First-principles data

Crystal & Method & Remark & Thermochemical threshold at 0 K [eV] \\
\hline
reaction PtO(OH)$_2$(g) + e⁻ → Pt(OH)$_2$⁻(g) + O(g) & B2GP-PLYP-D3(BJ)//ωB97X-D3(BJ) & not checked against measurements & 0.89 \\